DFT results

At the PBE+D3(BJ) level, Bi substituting for Se in ZrTiS2Se2 in P-3m1 (1 in 8) shows an a-axis lattice constant of 3.507 angstrom, a c lattice constant of 11.81 angstrom, a ⟨dNN⟩ (dopant site, 3-fold coordination) of 3.079 angstrom and a lattice volume change on a per-atom basis of 0.174 %. At the GGA-PBEsol level, a (10-10) slab of hexagonal tin germanide (SnGe) in P63/mmc, No. 194 (d_slab = 6.7 Å) shows a calculated band-gap energy of 0.00 eV. At the rev-vdW-DF2 level, an ultrathin sheet of monoclinic titanium tin selenide (TiSnSe4) in C2/m, No. 12 (1-layer slab) shows a density of states within about 0.2 eV of the Fermi energy of 0.240 states/eV per atom. According to PBE+U, a (11-20) slab of rhombohedral scandium zinc aluminum oxide (ScZnAlO4) in R3m, No. 160 (d_slab = 8.0 Å) (remark: doubtful: it includes the strain energy of another functional's geometry) has a surface energy of 1.07 J m-2.